Compound & Symmetry & Method & Result \\
\hline
hexagonal Fe2LaNi3 & P6/mmm & r²SCAN & ε″ (interband, 0.5 eV) 52; ε″ (interband, 0.75 eV) 70; ε″ (interband, 1 eV) 48; ε″ (interband, 1.25 eV) 33; ε″ (interband, 1.5 eV) 25; ε″ (interband, 2 eV) 24 \\
orthorhombic PtRh2V & Ama2 & r²SCAN & ε″ (interband, 3 eV) 25; ε″ (interband, 5 eV) 8.0 \\
monoclinic Au7Ga4Y3 & C2/m & r²SCAN & ε″ (interband, 0.5 eV) 88; ε″ (interband, 0.75 eV) 56; ε″ (interband, 1 eV) 39; ε″ (interband, 1.25 eV) 28; ε″ (interband, 1.5 eV) 24; ε″ (interband, 2 eV) 19 \\
cubic Cu2InPd & F-43m & r²SCAN & ε″ (interband, 3 eV) 4.3; ε″ (interband, 5 eV) 5.5 \\
SrMn7O12 & Im-3 & r2SCAN+U & ε″ (interband, 3 eV) 1.9; ε″ (interband, 5 eV) 6.7 \\
orthorhombic Nb4Pt3Ru & Pmmm & r²SCAN & ε″ (interband, 0.5 eV) 44; ε″ (interband, 0.75 eV) 30; ε″ (interband, 1 eV) 28; ε″ (interband, 1.25 eV) 28; ε″ (interband, 1.5 eV) 29; ε″ (interband, 2 eV) 30 \\
hexagonal CaGa4Ni6 & P-6m2 & r²SCAN & ε″ (interband, 0.5 eV) 81; ε″ (interband, 0.75 eV) 50; ε″ (interband, 1 eV) 39; ε″ (interband, 1.25 eV) 35; ε″ (interband, 1.5 eV) 26; ε″ (interband, 2 eV) 17 \\
Hf2TiGa & P4/mmm & r²SCAN & ε″ (interband, 0.5 eV) 76; ε″ (interband, 0.75 eV) 60; ε″ (interband, 1 eV) 54; ε″ (interband, 1.25 eV) 41; ε″ (interband, 1.5 eV) 30; ε″ (interband, 2 eV) 24 \\
Y5Au4Ga & P4/mmm & r²SCAN & ε″ (interband, 0.5 eV) 83; ε″ (interband, 0.75 eV) 61; ε″ (interband, 1 eV) 28; ε″ (interband, 1.25 eV) 17; ε″ (interband, 1.5 eV) 13; ε″ (interband, 2 eV) 12 \\
tetragonal Ga2LaRh2 & I4/mmm & r²SCAN & ε″ (interband, 0.5 eV) 42; ε″ (interband, 0.75 eV) 29; ε″ (interband, 1 eV) 23; ε″ (interband, 1.25 eV) 24; ε″ (interband, 1.5 eV) 23; ε″ (interband, 2 eV) 21 \\
YOsPO & P4/nmm & r²SCAN & ε″ (interband, 0.5 eV) 3.6; ε″ (interband, 0.75 eV) 3.2; ε″ (interband, 1 eV) 4.0; ε″ (interband, 1.25 eV) 3.9; ε″ (interband, 1.5 eV) 3.8; ε″ (interband, 2 eV) 11 \\
tetragonal AgRuZn & P4/nmm & r²SCAN & ε″ (interband, 3 eV) 21; ε″ (interband, 5 eV) 6.6 \\
orthorhombic CoFe2 & Cmmm & r²SCAN & ε″ (interband, 0.5 eV) 28; ε″ (interband, 0.75 eV) 30; ε″ (interband, 1 eV) 25; ε″ (interband, 1.25 eV) 21; ε″ (interband, 1.5 eV) 19; ε″ (interband, 2 eV) 18 \\
CaLa3N4 & Pm-3m & r²SCAN & ε″ (interband, 0.5 eV) 2.6; ε″ (interband, 0.75 eV) 1.2; ε″ (interband, 1 eV) 1.6; ε″ (interband, 1.25 eV) 1.7; ε″ (interband, 1.5 eV) 2.6; ε″ (interband, 2 eV) 3.7 \\
tetragonal Ba2CaTe2 & P4/mbm & r2SCAN+rVV10 & ε″ (interband, 3 eV) 3.0; ε″ (interband, 5 eV) 9.8 \\
trigonal CuNb2Se4 & P3m1 & r2SCAN+rVV10 & ε″ (interband, 0.5 eV) 2.0; ε″ (interband, 0.75 eV) 8.0; ε″ (interband, 1 eV) 1.7; ε″ (interband, 1.25 eV) 0.46; ε″ (interband, 1.5 eV) 1.5; ε″ (interband, 2 eV) 6.9 \\
tetragonal Ir9TiW2 & P4/mmm & r²SCAN & ε″ (interband, 0.5 eV) 26; ε″ (interband, 0.75 eV) 36; ε″ (interband, 1 eV) 35; ε″ (interband, 1.25 eV) 44; ε″ (interband, 1.5 eV) 37; ε″ (interband, 2 eV) 50 \\
Y5ZrRu6 & Immm & r²SCAN & ε″ (interband, 0.5 eV) 29; ε″ (interband, 0.75 eV) 12; ε″ (interband, 1 eV) 6.0; ε″ (interband, 1.25 eV) 9.2; ε″ (interband, 1.5 eV) 9.9; ε″ (interband, 2 eV) 14 \\
tetragonal CoNiTa4 & P4/mcc & r²SCAN & ε″ (interband, 0.5 eV) 77; ε″ (interband, 0.75 eV) 56; ε″ (interband, 1 eV) 51; ε″ (interband, 1.25 eV) 42; ε″ (interband, 1.5 eV) 37; ε″ (interband, 2 eV) 25 \\
monoclinic AsIrZr2 & P21/m & r²SCAN & ε″ (interband, 3 eV) 17; ε″ (interband, 5 eV) 12 \\
ZrNiCu4 & F-43m & r²SCAN & ε″ (interband, 3 eV) 17; ε″ (interband, 5 eV) 6.7 \\
orthorhombic Pt4Si4Y3 & Immm & r²SCAN & ε″ (interband, 0.5 eV) 19; ε″ (interband, 0.75 eV) 16; ε″ (interband, 1 eV) 13; ε″ (interband, 1.25 eV) 10; ε″ (interband, 1.5 eV) 12; ε″ (interband, 2 eV) 20 \\
rhombohedral Cu2Ga4PdSr & R-3m & r²SCAN & ε″ (interband, 3 eV) 11; ε″ (interband, 5 eV) 6.9 \\
orthorhombic Ge5Ni3Pr2 & Ibam & r²SCAN & ε″ (interband, 0.5 eV) 77; ε″ (interband, 0.75 eV) 56; ε″ (interband, 1 eV) 34; ε″ (interband, 1.25 eV) 26; ε″ (interband, 1.5 eV) 23; ε″ (interband, 2 eV) 20 \\
monoclinic Au6ZnZr & C2/m & r²SCAN & ε″ (interband, 0.5 eV) 60; ε″ (interband, 0.75 eV) 48; ε″ (interband, 1 eV) 43; ε″ (interband, 1.25 eV) 37; ε″ (interband, 1.5 eV) 32; ε″ (interband, 2 eV) 22 \\
tetragonal Ga2GeNi9 & P4/mmm & r²SCAN & ε″ (interband, 0.5 eV) 35; ε″ (interband, 0.75 eV) 73; ε″ (interband, 1 eV) 79; ε″ (interband, 1.25 eV) 67; ε″ (interband, 1.5 eV) 47; ε″ (interband, 2 eV) 25 \\
trigonal AuZn6Zr2 & P-3m1 & r²SCAN & ε″ (interband, 3 eV) 14; ε″ (interband, 5 eV) 9.5 \\
trigonal BSTa & P-3m1 & r2SCAN+rVV10 & ε″ (interband, 3 eV) 12; ε″ (interband, 5 eV) 11 \\
orthorhombic Au2Ga3Mg & Immm & r²SCAN & ε″ (interband, 0.5 eV) 76; ε″ (interband, 0.75 eV) 61; ε″ (interband, 1 eV) 70; ε″ (interband, 1.25 eV) 52; ε″ (interband, 1.5 eV) 34; ε″ (interband, 2 eV) 25 \\
tetragonal Al3LaRh & I4mm & r²SCAN & ε″ (interband, 3 eV) 11; ε″ (interband, 5 eV) 9.6 \\
tetragonal AlMg2Si2 & P4/mbm & r²SCAN & ε″ (interband, 3 eV) 26; ε″ (interband, 5 eV) 6.7 \\
orthorhombic NbPS & Immm & r²SCAN & ε″ (interband, 0.5 eV) 19; ε″ (interband, 0.75 eV) 8.8; ε″ (interband, 1 eV) 8.3; ε″ (interband, 1.25 eV) 15; ε″ (interband, 1.5 eV) 19; ε″ (interband, 2 eV) 12 \\